crystal  system  theory  remark  ²⁹Si Fermi contact term [MHz]  ²⁹Si anisotropic hyperfine parameter b (with A∥ = a + 2b) [MHz]
Si  B_Si-Fe_i associate, charge +1, spin 2, about Cs symmetry, nucleus: Si with 1 B at 2.17 Å, 3 Si at 2.37 to 2.47 Å and 1 Fe at 2.54 Å, 2.54 Å from the atom with the most spin, mean of 2 alike  DFT-HSE06  the isotropic part lacks core polarization  -4.90  -2.19